First-principles data

* CuAuBr4 (P1): r2SCAN+D4 density 5.67 g/cm3, energy above the convex hull of competing phases 19 meV/atom
* Cs2SiTe3 (C2/m), no spin: PBE density 3.89 g/cm3, cohesive energy Ec 2.92 eV atom⁻¹
* Ni2Hf2Ta3O13 (Pm, No. 6): PBE density 7.27 g/cm3, energy above the convex hull of competing phases 103 meV/atom, cohesive energy Ec 6.92 eV atom⁻¹, electronic density of states at the Fermi level N(EF) 0.14 per eV per atom
* Na3LaI3Br3 (R3, No. 146): r2SCAN+rVV10 density 3.89 g/cm3, energy above the convex hull of competing phases 60 meV/atom, cohesive energy Ec 3.39 eV atom⁻¹
* NiCrOs2O8 (Cmmm, No. 65): r2SCAN density 8.36 g/cm3, cohesive energy Ec 5.35 eV atom⁻¹, electronic density of states at the Fermi level N(EF) 0.23 per eV per atom
* Rb3LiSb4O12 (P3, No. 143): r2SCAN density 4.73 g/cm3, cohesive energy Ec 4.16 eV atom⁻¹
* NaAuBr2 (R-3m, No. 166): PBE density 4.39 g/cm3, energy above the convex hull of competing phases 27 meV/atom, cohesive energy Ec 2.55 eV atom⁻¹
* La2TcO5 (P21/m): r2SCAN density 5.70 g/cm3, cohesive energy Ec 6.36 eV atom⁻¹
* Gd2HfO4Te (P4/mmm, No. 123): PBE density 8.74 g/cm3, energy above the convex hull of competing phases 105 meV/atom, cohesive energy Ec 6.60 eV atom⁻¹
* CsNa2Bi (Fm-3m, No. 225): r2SCAN+rVV10 density 4.82 g/cm3, energy above the convex hull of competing phases 30 meV/atom, cohesive energy Ec 1.88 eV atom⁻¹
* KCr3As3 (P21/m, No. 11), spin-unpolarized: r2SCAN+rVV10 density 4.87 g/cm3, cohesive energy Ec 3.21 eV atom⁻¹, electronic density of states at the Fermi level N(EF) 0.289 per eV per atom
* barium difluoride (BaF2) (P31m, No. 157): PBE density 5.02 g/cm3, energy above the convex hull of competing phases 100 meV/atom, cohesive energy Ec 5.19 eV atom⁻¹ [experiment: BaF2 (Fm-3m): density 4.83 g/cm³ (293 K), cohesive energy 5.301 eV per atom]
* ThZnAs2 (I4/mcm, No. 140): r2SCAN density 8.63 g/cm3, cohesive energy Ec 4.18 eV atom⁻¹, electronic density of states at the Fermi level N(EF) 0.189 per eV per atom
* Zr2Be3Si (P6/mmm, No. 191): r2SCAN density 4.67 g/cm3, energy above the convex hull of competing phases 32 meV/atom, cohesive energy Ec 5.08 eV atom⁻¹, electronic density of states at the Fermi level N(EF) 0.38 per eV per atom
* Berthollet's salt phase II: r2SCAN density 2.51 g/cm3, energy above the convex hull of competing phases 111 meV/atom, cohesive energy Ec 2.93 eV atom⁻¹ [experiment: KClO3 (P21/m): density 2.34 g/cm³ (290 K)]
* LiFeRhO4 (Imma, No. 74): r2SCAN+U density 5.31 g/cm3, electronic density of states at the Fermi level N(EF) 0.394 per eV per atom